| formula | symmetry | theory | result |
|---|---|---|---|
| ZnAgYF6 | P-31c | r2SCAN+SOC | SOC-induced valence-band spin splitting 0.00 meV; coefficient α of the SOC-induced valence-band spin splitting 0.00 eV Å; conduction-band spin splitting 0.00 meV; spin-splitting coefficient αCB 0.00 eV Å |
| Rb2NaIrBr6 | P-3m1 | r2SCAN+rVV10 | calculated minimum direct band gap with spin-orbit coupling 1.81 eV |
| PtNi3Co3 | P63/m | DFT-r2SCAN | Drude plasma frequency 5.21 eV; Fermi velocity vF (rms) 3.67 ×10⁵ m/s; interconnect figure of merit ρλ 10.5 ×10⁻¹⁶ Ω m²; ωp,min 5.10 eV; maximum Drude plasma frequency 5.42 eV; product of resistivity and electron mean free path along the most favourable axis 8.24 ×10⁻¹⁶ Ω m² |
| Ga3Au4Sb3 | P3m1 | DFT-r2SCAN | reflectance (λ = 450 nm) 72 %; reflectance (λ = 550 nm) 72 %; reflectance (λ = 633 nm) 74 %; reflectance (λ = 650 nm) 73 % |
| La2Nb3Si4 | P21/c | DFT-r2SCAN | La 5d partial density of states at the Fermi level per eV per La atom 0.48; La 4f partial density of states at the Fermi level per eV per La atom 0.070; Nb 4d partial density of states at the Fermi level per eV per Nb atom 0.95; Si 3p partial density of states at the Fermi level per eV per Si atom 0.13 |
| Sc4CSb2N | P-3m1 | DFT-r2SCAN | interband contribution to ε2 at 3 eV 9.2; interband contribution to ε2 at 5 eV 8.3 |
| Hf6ZnIn2 | P-62m | DFT-r2SCAN | Zn-site Vzz 3.04 ×10²¹ V/m²; EFG asymmetry parameter η at the Zn site 0.00; magnitude of CQ(Zn) 8.97 MHz; max. NQR freq. (Zn) 2.69 MHz; In-site Vzz 17.7 ×10²¹ V/m²; EFG asymmetry parameter η at the In site 0.00 |
| La6CrGe2Se14 | P1 | r2SCAN+rVV10 | NN Ge–Se separation 2.32 Å; NN Cr–Se separation 2.62 Å; NN La–Se separation 2.94 Å |
| Sc2HfS5 | Cmcm | DFT-r2SCAN | a-axis electron effective mass 0.69 m₀; electron m* (∥ b) 1.1 m₀; me* along c 1.3 m₀ |
| W2NCl8 | P-1 | r2SCAN+U+rVV10 shifted to the HSE06 gap | refractive index at 589 nm in a direction 27° from the b axis 2.41; refractive index n at 33° from [100] (λ = 589 nm) 2.78; index of refraction at 589 nm for light polarized 18° from the c-axis 3.46 |
| C10H26Co3N4O20P4 | P-1 | r2SCAN+U+rVV10 | valence-band hole effective mass at an angle of 25° to a 7.4 m₀; mh* at 5° from [10−1] 14 m₀ |
| CuTeSCl | P21/c | r2SCAN+rVV10 | Cu-site Vzz -2.12 ×10²¹ V/m²; EFG asymmetry parameter η at the Cu site 0.62; magnitude of CQ(Cu) 11.3 MHz; max. NQR freq. (Cu) 6.00 MHz; Te-site Vzz -92.7 ×10²¹ V/m²; EFG asymmetry parameter η at the Te site 0.39 |